Simulation summary

PBE predicts that a thin film exposing the (110) face of CdScMgSr (thickness ≈ 8 Å) has a vacuum work function of 3.1 eV. PBE predicts that a nanosheet of FeI2 (P-3m1, No. 164) (N = 3 layers) (remark: not the ground state) has a vacuum work function of 4.8 eV. PBEsol predicts that the (110) surface of FeB (I41/amd) (5.1 Å film) has a vacuum work function of 5.3 eV. When FeB (Pnma) is measured, the work function is 3.6 eV. LDA predicts that the Pt2HfCa(010) surface (Amm2, No. 38) (t_film = 6.8 Å) has a vacuum work function of 3.6 eV. PBE gives the (110) surface of B2 LuAu (Pm-3m) (15.0 Å film) a vacuum work function of 3.6 eV. PBE predicts that the MoHfCN(11-20) surface (P3m1, No. 156) (t_film = 7.4 Å) has a vacuum work function of 3.9 eV. r²SCAN predicts that the Ag2Mo3(100) surface (C2/m, No. 12) (t_film = 13.6 Å) has a vacuum work function of 4.0 eV. r²SCAN gives the Al2NiCo(100) surface (P2_1, No. 4) (t_film = 9.1 Å) a vacuum work function of 4.6 eV. RPBE gives the CaF2-type CoSi2(111) surface (t_film = 15.3 Å) a vacuum work function of 5.0 eV. In the lab, CoSi2 (Fm-3m) shows a work function of 4.4 eV (approximate mid-value of reported values). revPBE predicts that a thin film exposing the (010) face of MoWNb (approximately 9 Å thick, indexed in the ordered unit cell, with Ta on the outermost Mo sites) has a vacuum work function of 4.2 eV. RPBE gives the NaCl-type BiY(001) surface (t_film = 12.7 Å) a vacuum work function of 3.9 eV. PBE+D3(BJ) predicts that the (100) surface of LaCu2Sn2 (P4/nmm) (6.7 Å film) has a vacuum work function of 4.0 eV.